First-principles data

| formula | space group | case | theory | remark | substitution energy [eV] |
|---|---|---|---|---|---|
| trigonal AuAgIn | P3m1, #156 | Zn_In center (site 4 of 4), sublattice concentration 1/16 | r²SCAN | - | 0.1 |
| orthorhombic LaPd2Sb2 | Cmme, #67 | Y_La center, sublattice concentration 1/6 | PBEsol | - | 0.8 |
| orthorhombic YPd4Au3 | Pmma, #51 | Ag_Au center (site 2 of 3), sublattice concentration 1/12 | PBEsol | - | 0.3 |
| trigonal HfSn2PtS8 | P3m1, #156 | Se_S center (site 6 of 8), sublattice concentration 1/24 | PET-OMat-S (machine-learned potential) | doubtful: it includes the strain energy of another functional's geometry | 0.1 |
| L-Mg2NF | - | P_N center, sublattice concentration 1/10 | r²SCAN | - | 2.5 |
| La2Ni2GeAs | P-6m2 | Ca substituting for La, 1 in 8 | PET-OMat-S (machine-learned potential) | - | 0.8 |
| hexagonal Au7Al3 | P6_3mc, #186 | Hg_Al center, sublattice concentration 1/12 | PBEsol | - | 1.1 |
| Mo3Al8 | C2/m | Cd substituting for Al (site 2 of 4), 1 in 24 | SevenNet-0 (machine-learned potential) | doubtful: it relaxed to a cell whose proportions differ from the given one's by over 8% | 1.1 |
| Ba2UZnO6 | Fm-3m | Sr substituting for Ba, 1 in 8 | r²SCAN | - | 0.3 |
| triclinic Li4TeO5 | P-1, #2 | F_O center (site 5 of 5), sublattice concentration 1/20 | PBEsol+D3(BJ) | doubtful: it includes the strain energy of another functional's geometry | 0.1 |
| orthorhombic Ba5Pt2In | Fmmm, #69 | Zn_In center, sublattice concentration 1/4 | PBEsol | - | 0.8 |
| TaNb2Rh3 | P4/mmm | W substituting for Ta, 1 in 4 | r2SCAN+rVV10 | - | 0.7 |